When a (11-20) slab of ilmenite-type zinc metasilicate [R-3] (9.5 Å thin film) is calculated with LDA, the IP is 7.45 eV.
We ran HISS on a (110) slab of ScZrAl [I4mm] (11.1 Å thin film) and found that its calculated energy gap is 0.00 eV.
When Mo_Mg in MgVO₃ [Cmcm] (25% Mo doping) is calculated with HSE06, the calculated energy of the lowest unoccupied state relative to the highest occupied state is 1.548 eV, the net spin magnetization integrated over the cell is 6 μB and the largest single-site spin moment (m_max) is 1.527 μB.
When Pd_Zr in zirconium pentatelluride [Cmcm] (25% Pd doping) is calculated with HSE06, the calculated energy of the lowest unoccupied state relative to the highest occupied state is 0.000 eV.
We ran r²SCAN on Ni_Nb in 1T-niobium diselenide (substituted fraction x = 1/9) and found that its density of states within about 0.4 eV of the Fermi energy is 0.503 states/eV per atom.
We ran r²SCAN on a (001) slab of Au₂GeSb [Pmmn] (14.8 Å thin film) and found that its E_surf is 0.32 J/m².
We ran SevenNet-l3i5 (machine-learned potential) on P_N in Ca₄Pd₂N [I4/mmm] (substituted fraction x = 1/5) and found that its substitution energy E_sub is 0.61 eV.
When Al_Si in CuInSiO₄ [Imma] (substituted fraction x = 1/6) is calculated with PBEsol, the calculated energy of the lowest unoccupied state relative to the highest occupied state is 0.000 eV.
We ran HSE12 on L12 Ni₃Ge [Pm-3m] (remark: doubtful: the average over energy may be far from the value at the Fermi level itself, and can even change the other way) and found that its density of states within about 0.4 eV of the Fermi energy is 0.390 states/eV per atom.
When a neutral Sn-on-Pd antisite in SrPdSn3 [I4mm] (25-atom cell) is calculated with r²SCAN, the avg. 1NN radial relaxation around the defect (+ outward, − inward) is 0.210 Å and the maximum host-atom displacement is 0.215 Å.
We ran r2SCAN+SOC on InAl₈ [I4/mmm] and found that its density of states within about 0.2 eV of the Fermi energy is 0.400 states/eV per atom.
We ran HISS on a (001) slab of EuGa [C2/m] (5.2 Å thin film) and found that its calculated energy gap is 0.00 eV.
We ran PBEsol on a (100) slab of Ta₂InSe₂S₂ [Imm2] (6.8 Å thin film) (remark: doubtful) and found that its work function φ is 4.44 eV.
We ran HSE06 on Fe_V in Y₂VO₅ [C2/c] (substituted fraction x = 1/4) and found that its calculated largest eigenvalue gap in the neighborhood of the Fermi level is 2.310 eV, its calculated energy of the lowest unoccupied state relative to the highest occupied state is 2.310 eV, its net spin magnetization integrated over the cell is 7 μB and its largest single-site spin moment (m_max) is 3.915 μB.
When a (11-20) slab of BaPt₃ [R-3m] (9.1 Å thin film) is calculated with PET-OMat-S (machine-learned potential), the E_surf is 1.10 J/m².
We ran PBEsol on Y_Yb (site 1 of 3) in Yb₇Au₃ [P6₃mc] (substituted fraction x = 1/28) (remark: doubtful: two programs disagree under PBEsol) and found that its density of states within about 0.4 eV of the Fermi energy is 6.173 states/eV per atom.